evGW@r2SCAN run on CsKTi2O12I2 (C2), +2.4% (001) biaxial strain finished: computed smallest direct gap = 5.605 eV
SevenNet-l3i5 (machine-learned potential) run on Mn4FePd3 intermetallic (Pmmm) finished: G_VRH = 37.95 GPa, Hill Young's modulus E_H = 105.5 GPa, Poisson's ratio ν_H in the Hill approximation = 0.390, polycrystalline P-wave velocity = 4.955 km s⁻¹, polycrystalline transverse sound velocity = 2.104 km s⁻¹, Debye temperature from elastic constants = 291.1 K
LDA+SOC run on MgTiCdGa intermetallic (Pmmm) finished: computed energy gap = 0.00 eV
HSE06 hybrid DFT run on Y5OSe4 (I4/m) (remark: doubtful: it includes the strain energy of another functional's geometry) finished: formation energy from the elements = -2.02 eV atom⁻¹
DFT (PBEsol) run on Cd2HfZrN4 (cadmium hafnium zirconium nitride) (P2/m) finished: G_VRH = 64.75 GPa, Hill Young's modulus E_H = 174.4 GPa, Poisson's ratio ν_H in the Hill approximation = 0.347, polycrystalline P-wave velocity = 5.509 km s⁻¹, polycrystalline transverse sound velocity = 2.666 km s⁻¹
HSE06 hybrid DFT run on ScMnGe (I4/mmm) finished: magnetic moment per atom = 1.56 μB/atom
DFT (PBEsol) run on Hf2TlC (P63/mmc), +1.5% uniaxial strain along [0001] finished: atomic volume = 17.5 Å³/atom
r2SCAN meta-GGA run on ordered Si0.5Ge0.4Sn0.1 (Imm2) finished: computed energy gap = 0.24 eV
HSE06 hybrid DFT run on Nb4Co3Ni (Amm2) finished: atomic volume = 13.9 Å³/atom
LAK run on GaSiO3 (P-31m), +0.75% shear strain between [1-100] and [0001] (remark: doubtful: the cell may not be fully relaxed) finished: electron effective mass m* = 0.40 m0
r2SCAN meta-GGA run on In2CrO6 (indium chromium oxide) (I-42m), in the In2MoO6 lattice finished: second-order elastic constant C33 = 206.0 GPa, second-order elastic constant C44 = 23.88 GPa, Poisson's ratio ν_H in the Hill approximation = 0.348, polycrystalline P-wave velocity = 5.674 km s⁻¹, polycrystalline transverse sound velocity = 2.739 km s⁻¹, Debye temperature from elastic constants = 390.5 K
WC run on Mn2FePd6 (Fmmm) (remark: not the ground state) finished: computed energy gap = 0.00 eV
OFR2 run on orthorhombic Ti3Sn finished: density of states within about 0.2 eV of the Fermi energy = 0.958 states/eV per atom
HSE06 hybrid DFT run on Ni2AgCu5 intermetallic (C2/m) finished: density of states within about 0.2 eV of the Fermi energy = 0.243 states/eV per atom, spin polarization around the Fermi energy = -15.51 %, largest atomic spin magnetic moment = 0.875 μB
RPA@r2SCAN run on Li2PtH6 (lithium platinum hydride) (Fm-3m) finished: formation energy from the elements = -0.33 eV atom⁻¹
rev-vdW-DF2 run on Hf2VS2Se4 (Cm), +2% biaxial strain in the (001) plane finished: density of states within about 0.2 eV of the Fermi energy = 0.535 states/eV per atom, spin polarization around the Fermi energy = 83.35 %, largest atomic spin magnetic moment = 1.240 μB, E_strained − E_unstrained = 6.420 meV/atom, average in-plane stress (tensile positive) = 2.252 GPa
TASK run on Ag2MgZrSeS3 (Pm) finished: electron effective mass m* = 0.64 m0
r2SCAN meta-GGA run on CuPS3 (P4_2/mnm) finished: electron effective mass m* = 2.05 m0
PET-OMat-S (machine-learned potential) run on KSc2Cl6 (potassium scandium chloride) (P-31m) finished: wavenumber of the lowest-lying optical phonon at the Brillouin zone centre (negative if imaginary) = -73.39 cm-1
optPBE-vdW run on AuNiS2 (gold nickel sulfide) (P2/c) finished: density of states within about 0.2 eV of the Fermi energy = 0.582 states/eV per atom
r2SCAN-L run on TaNb2WS8 (Imm2) (remark: doubtful: it includes the strain energy of another functional's geometry) finished: formation energy from the elements = -1.11 eV atom⁻¹
PET-OMAD-S (machine-learned potential) run on In4SbSe3 (I4/mmm), -0.5% (001) biaxial strain finished: atomic volume = 24.9 Å³/atom
r2SCAN meta-GGA run on ordered Sn0.5Ge0.5O2 (Cmmm) finished: m_h* (harmonic average over directions) = 1.374 m0
OFR2 run on TaIr3 intermetallic (R-3m) finished: density of states within about 0.4 eV of the Fermi energy = 0.398 states/eV per atom, energy difference ΔE with respect to the Pm-3m phase = 5.27 meV/atom
DFT (PBEsol) run on NaAgIn2Se4 (sodium silver indium selenide) (C2) finished: a = 8.901 Å, unit-cell parameter b = 11.61 Å, lattice parameter c = 6.295 Å, volumetric mass density = 4.885 g/cm^3, avg. NN distance r_NN = 2.626 Å
r2SCAN meta-GGA run on Sc4AsSe3 (Cmmm), +3% [010] uniaxial strain finished: density of states within about 0.2 eV of the Fermi energy = 0.495 states/eV per atom, E_strained − E_unstrained = 9.167 meV/atom, σ (uniaxial, tension positive) = 4.617 GPa
rev-vdW-DF2 run on LiHTe (Pmc2_1) (remark: doubtful) finished: electron effective mass m* = 0.46 m0
r2SCAN meta-GGA run on Rb2ScSbS4 (P2/m) finished: average S-site bond length (3 nearest neighbors) = 2.703 Å
DFT (PBEsol) run on ordered Si0.5Sn0.5 (F-43m), +1.5% (111) biaxial strain (remark: doubtful: the gap is so narrow that the bands may be crossed or inverted) finished: computed energy gap = 0.09 eV
MS-PBEl run on ordered Cd0.75Zn0.25S (P-43m) finished: electron effective mass m* = 0.16 m0
DFT (PBEsol) run on Ba2ZnAl intermetallic (Imm2), -0.75% (100) biaxial strain finished: atomic volume = 30.3 Å³/atom
r2SCAN meta-GGA run on Cu2Au3Ge (copper gold germanide) (Cmmm), in the Cu2Au3Sn lattice finished: density of states within about 0.2 eV of the Fermi energy = 0.309 states/eV per atom